DFT results

At the CAM-B3LYP level, BaZn2MgSi2O8 (P-3) shows a V/N of 11.7 Å3/atom.

At the PBEsol level, BeHgGe2P4 (I-4) shows a heat of formation of -0.11 eV atom⁻¹.

According to r2SCAN, hexagonal WSi2 (under biaxial strain of +1% in the (10-10) plane) has a unit cell dimension c of 6.675 Å, a calculated density of 9.810 g cm⁻³, an average distance from each atom to its closest neighbor of 2.582 Å, a shortest W nearest-neighbour distance of 2.591 Å, a distance from tungsten to the furthest atom in its first coordination sphere of 2.685 Å and a strain perpendicular to the (10-10) plane of -0.471 %. Experiment gives unstrained WSi2 (CrSi2 type (C40), P6222) a density of 10.12 g/cm³ (X-ray density). Experiment gives unstrained WSi2 (CrSi2 type, hexagonal, P6222) a = 4.614, c = 6.414 Å (300 K).

At the vdW-DF level, TiO3 (R-3m) shows a calculated Eg of 0.00 eV.

According to r2SCAN, Ga2Ir (Fm-3m) has a calculated density of 10.84 g cm⁻³, an average distance from each atom to its closest neighbor of 2.546 Å, a lattice constant a of 5.880 Å and an average of the 4 shortest interatomic distances from the Ga site of 2.546 Å.

According to r2SCAN, CdCs2S2 (Ibam) (+1.6% (010) biaxial strain, out-of-plane dimension fixed) has a low-frequency dielectric constant of 9.4.

At the N12 level, Al8Zr3Lu (P3m1) shows a heat of formation of -0.54 eV atom⁻¹.

According to rSCAN, AlSrSi (P4/nmm) (same cell size and shape as CaAlSi) has a density of states N(E) averaged over approximately EF ± 0.2 eV of 0.660 states/eV per atom.